β-phase Si3N4(0001), clean and reconstructed, one impact of a neutral 35 eV Ar atom, incidence angle 0° from the normal, aiming point displaced 0.1 Å from the centre of the widest gap between the outermost atoms, closest approach of the incident line 0.24 Å to N 1.7 Å down and 1.54 Å to Si 1.9 Å down from the top, substrate temperature 0 K, at the moment of largest force on the projectile / RPBE on r2SCAN geometries (remark: not checked against measurements; one trajectory, not a mean) / potential energy relative to the slab at rest and the projectile at infinity: 12.97 eV
MgO (space group Fm-3m), interstitial Ar, in the lowest form on its migration path / HSE (remark: a rival form or path lies close; not checked against measurements) / lowest principal value of the force dipole tensor at defect charge q = 0 (positive when it dilates the crystal): 35.4 eV / intermediate eigenvalue of the elastic dipole tensor in charge state 0 (positive for lattice expansion): 35.4 eV / maximum eigenvalue of the elastic dipole tensor Pij for q = 0 (positive = expansive): 36.6 eV
4H-SiC (space group P6_3mc), B_Si–O_i complex, 4H polytype, charge 0, C1 but nearly Cs symmetry, local vibrational mode: the highest of 3, shared by the defect's O and B / r²SCAN / change in harmonic wavenumber when the defect's boron-11 atom is replaced by boron-10: 31.7 cm^-1 / harmonic ¹⁶O → ¹⁸O isotope shift for the defect O atom: -28.7 cm^-1 / change in harmonic vibrational frequency when carbon-13 replaces one carbon-12 atom 1.45 Å from the defect's oxygen: -1.8 cm^-1
N-terminated rock-salt TaN(111) / CsCl-type RuAl(110) junction, lower crystal first, 12:8 ratio of surface cells, max. strain 2.2%, 8° between close-packed directions of adjacent crystals / r²SCAN (remark: this method missed its lab check; an idealized interface; a layer is distorted or partly rebuilt; counted to the lower form of the bare face; it has moments that may be an artifact) / Wad (RuAl on TaN): 1.99 J m-2
zinc blende GaAs, Ga_As–H_i complex, global-minimum configuration found for each charge state / HSE / lowest principal value of the force dipole tensor at defect charge q = 0 (positive when it dilates the crystal): 1.1 eV / intermediate eigenvalue of the elastic dipole tensor in charge state 0 (positive for lattice expansion): 7.5 eV / maximum eigenvalue of the elastic dipole tensor Pij for q = 0 (positive = expansive): 7.8 eV
amorphous In-Ga-Zn-O (In:Ga:Zn = 2:1:1), O atom (bonded to 1 In, 2 Ga and 1 Zn; 3.10 Å from the defect) at an O vacancy with one H 2.1 Å away (charge -1; as H on metal; the missing O was bonded to 2 Ga and 1 Zn; the metals nearest to the vacant site are Ga at 1.6 Å, Zn at 1.9 Å, Ga at 1.9 Å, Ga at 2.7 Å and Zn at 3.4 Å) / HSE06 on r2SCAN geometries (remark: such values missed their lab check; a learned potential made the glass; it may ionize in a larger cell; metals trap two of the electrons, and in HSE06 such forms are almost never as stable as charge +1) / ¹⁷O C_Q: -1.76 MHz
Ge–Si bond cleavage in GeH(OH)2-SiH3 (a cluster model of SiGe) by HF together with H3O⁺ in aqueous solution, associative mechanism, not the lowest pathway located, 3 additional explicit waters, preformed etchant complex at 1 mol/L / ωB97M-V/SMD//B3LYP-D4 (remark: this method missed its lab check; ωB97M-V's barriers for Ge and SiGe are far above those from measured etch rates) / largest free energy barrier at 25 °C measured from the reactants or any preceding minimum: 181.4 kJ/mol
near-interface V_N–H defect in the Al2SiO5/GaN(0001) stack, at a depth of 1.5 Å in GaN, measured from interface 1 between its Ga face (0001) and Al2SiO5 / HISS (remark: one site in one model; the passivant doesn't stay bonded at the defect; includes a wider rearrangement of the stack; its depth differs with its charge; the same calculation in HSE06 missed its lab check) / thermodynamic charge transition level ε(+4/+2) referenced to the GaN valence band maximum: 2.27 eV / thermodynamic charge transition level ε(+2/0) referenced to the GaN valence band maximum: 3.02 eV
SiHCl3 adsorbed on GaN(0001), with NH2 on three in four of the top Ga atoms and NH3 on the rest, coverage 0.95 per nm², intact / ωB97M-V//r2SCAN+rVV10 (remark: not checked against measurements; the slab has an unscreened polarization field) / adsorbate binding energy Eb (more negative = stronger binding): -0.43 eV
gas-phase dissociative ionization e⁻ + TeH(hmds) → Te(hmds)⁺ + H + 2 e⁻, hmds: bis(trimethylsilyl)amido / ωB97M-V//ωB97X-D3(BJ) (remark: not checked against measurements) / thermodynamic threshold energy at 0 K: 9.81 eV
the gas-phase ligand exchange SiCl3CH3 + Al(CH3)3 → SiCl2(CH3)2 + Al(CH3)2Cl / r2SCAN-D4//ωB97X-D3(BJ) (remark: not checked against measurements) / ΔH‡(298 K) relative to separated reactants on the singlet surface: 72.0 kJ/mol
clean (110) surface of InP, reaction GeH4(g) → GeH3* + H* (dissociative adsorption; GeH3 goes to the In atom and H to the P atom) at two bonded surface atoms (bare In and bare P), 1.47 nm² surface cell / transition-state theory on ωB97M-V//r2SCAN+rVV10 (remark: r2SCAN+rVV10 missed its lab check on barriers) / log10 of the number of barrier crossings per second per free site from the gas at 1 Torr, 400 °C: -5.3 / log10 of the number of barrier crossings per second per free site from the gas at 1 Torr, 550 °C: -3.6 / log10 of the number of barrier crossings per second per free site from the gas at 1 Torr, 700 °C: -2.4 / base-10 logarithm of the rate constant (s⁻¹) at 400 °C, with the adsorbed state as the initial state: 1.3 / base-10 logarithm of the rate constant (s⁻¹) at 550 °C, with the adsorbed state as the initial state: 3.4 / base-10 logarithm of the rate constant (s⁻¹) at 700 °C, with the adsorbed state as the initial state: 4.8
clean Co(0001), surface Co atom (bonded to H and 9 Co; level with the adsorbate-free surface's top heavy atom; one of 2 alike) beside the adsorbed product of the step OH* → O* + H* (earlier: OH is adsorbed alone), adsorbed at an areal density of 1.19/nm² / r2SCAN on r2SCAN+rVV10 geometries (remark: the product may have lower forms) / net Bader charge of the cobalt atom in the ground state: 0.10 e / QTAIM charge of Co in the presence of the core hole, including the hole's charge: -0.03 e / ground-state spin moment on the cobalt atom: 1.85 μB / m_spin at the Co site (core hole present): 0.48 μB
interstitial H near the interfaces of the HfO2/SiO2 stack on Si(001), 1.3 Å into the amorphous SiO2 film, measured from interface 1 (top (001) surface of Si in contact with SiO2), bonds to Si: 1 at charge +1, 1 at charge -1 / r²SCAN (remark: one site in one model; shallow levels aren't counted; its rebonding leaves an atom further out short of a bond) / equilibrium charge state at EF = E_VBM of Si: 1 e / q at EF = E_CBM of Si: -1 e
LaCl3 surface with (10-10) orientation, reaction La(OiPr)* + 2 Cl* → La vacancy + LaCl2(OiPr)(g) at a top La atom (originally bonded to 8 Cl), 1.96 nm² surface cell / ωB97M-V//r2SCAN+rVV10 (remark: not checked against measurements) / energy change on desorption of the etch product: 5.50 eV
exchange reaction RuF5(g) + SiCl4(g) → RuClF4(g) + SiCl3F(g) / transition-state theory with Eckart tunneling on ωB97M-V//ωB97X-D3(BJ) (remark: not checked against measurements; overstated, as the saddle lies below the reactants) / log₁₀ of the rate coefficient in cm³ molecule⁻¹ s⁻¹ at 100 °C in the high-pressure limit: -10.8 / log₁₀ of the rate coefficient in cm³ molecule⁻¹ s⁻¹ at 200 °C in the high-pressure limit: -11.7 / log₁₀ of the rate coefficient in cm³ molecule⁻¹ s⁻¹ at 300 °C in the high-pressure limit: -12.2 / log₁₀ of the rate coefficient in cm³ molecule⁻¹ s⁻¹ at 400 °C in the high-pressure limit: -12.6
ordered Hf0.5Zr0.5O2 (space group Pc), La_Zr–W_Hf complex, polar orthorhombic phase, Hf and Zr in alternate (001) planes, charge -1, spin 1, about C1 symmetry, nucleus: La with 8 O at 2.24 to 2.90 Å, part of the defect, 3.76 Å from the atom with the most spin / HSE / Voronoi spin population of the atom: 0.005 electrons / d-projected spin magnetization within the atom's PAW sphere: 0.003 electrons / f-orbital spin population in the atom's PAW sphere: 0.001 electrons
splitting of surface-bound HCHO into surface-bound CH2 and one O adatom on Mo(110) with C6H5C2H5 preadsorbed at an areal density of 1.7 nm⁻², 1.75 nm² cell, PhEt: ethylbenzene / optB88-vdW//rev-vdW-DF2 (remark: the same calculation in rev-vdW-DF2 missed its lab check on clean surfaces' barriers; the search may have missed a lower arrangement of the layer; any barrier to entering the layer is left out) / transition-state level on the energy profile, with the gas-phase reactant as zero: -1.90 eV
Mo incorporated on the Si sublattice where C54-type TiSi2(001) coherently joins O-terminated low-quartz SiO2(0001), one solute atom in 0.59 nm², cells matched 1:1 at the surfaces, in-plane twist 0.1°, SiO2 strains -2.9% and -3.4%, abc setting ordered shortest to longest / RPBE (remark: the same calculation in r2SCAN missed its lab check; an idealized interface, with no sites tried inside the SiO2; the conductor would break within itself first; the fracture surfaces are metastable; the bare oxygen-rich face may have a lower form) / Rice-Wang change in cleavage work per impurity atom (negative when embrittling), impurity left on the TiSi2 side of the cleaved interface: -0.03 eV
gaseous SiCl(CH3)(OCH3)2 / ωB97X-D3(BJ) / net dipole moment: 1.30 D
the aqueous cleavage of the Ge-O bond of Ge(OH)3-OGe(OH)3 (a cluster model of GeO2) by F⁻, 1 further explicit water, etchant at 1 mol/L, associative path / ωB97M-V/C-PCM//B3LYP-D4 (remark: this method missed its lab check; the change with temperature is unreliable; with so few waters the barrier may be far off) / base-10 logarithm of the per-bond Eyring rate in s⁻¹ at 80 °C and an etchant concentration of 1 mol L⁻¹: 3.5
Zn2SnO4 (space group P4122), interstitial F / HSE (remark: a lower state may be missing; the host's gap may be too narrow; the guest may have taken a host atom's site; this method missed its lab check) / double donor level (+1/+2) above Ev: 1.01 eV / double donor level (+1/+2) below Ec: 2.30 eV / transition level (-1/+1) above Ev: 1.79 eV / transition level (-1/+1) below Ec: 1.52 eV
fluorinated wurtzite ZnO(10-10) with 11.9 F/nm², ligand transfer F* + B(OCH3)3 → OCH3* + BF(OCH3)2, which hands OCH3 to a top Zn atom (originally bonded to 4 F and 1 O), 1.34 nm² surface cell / RPBE//r2SCAN+rVV10 (remark: r2SCAN+rVV10 missed its lab check on barriers; a higher saddle may lie on the way; a lower path may exist; the saddle covers only a later part of the step; the surface is metastable, as it has a lower form) / energy of the transition state relative to the isolated reactants: 1.38 eV
amorphous In-Ga-Zn-O (In:Ga:Zn = 1:3:6), Ga atom (bonded to 4 O; to 5 O without the defect; 2.38 Å from the defect) at an O vacancy (charge 0; the missing O was bonded to 1 In, 1 Ga and 2 Zn; nearest metals Zn at 1.6 Å, Zn at 1.7 Å, In at 2.2 Å, Ga at 2.4 Å and Zn at 2.8 Å) / r²SCAN (remark: not checked against measurements; a learned potential made the glass; with the core hole its sign may differ) / initial-state contribution to the Ga 1s binding energy shift from the average over Ga atoms in the defect-free film: 0.20 eV / initial-state Ga 1s core-level binding energy shift relative to the same atom in the defect-free structure: 0.27 eV